Computed values

The neutral S vacancy (VS) in TiS (titanium sulfide) (space group P-6m2) (S-rich chemical potentials) was studied in r2SCAN, where its formation energy equals 4.75 eV.